DFT results

| Crystal | Space group | Method | Volume [Å³/atom] |
|---|---|---|---|
| CuCd3AlTe5 | C222_1 | r2SCAN+rVV10 | 31.4 |
| Tl2Si2O5 | Pbcn | HSE06 hybrid DFT | 17.9 |
| AgCu2TaTe4 | P-42m | r2SCAN meta-GGA | 28.6 |
| ordered Li2Cd0.5Zn0.5S2 | P-42m | r2SCANh | 18.1 |